Calculated properties

1. Ir3BSb in P1, No. 1: r²SCAN+rVV10 calculated band gap Eg 0.00 eV
2. In4B in P4/mmm, No. 123: DFT (r2SCAN) heat of formation 0.13 eV atom⁻¹
3. rock-salt ThC in Fm-3m: DFT (r2SCAN) cell volume per atom 19.3 Å3/atom
4. Ti5C2S in Cmcm, No. 63: DFT (r2SCAN) heat of formation -1.02 eV atom⁻¹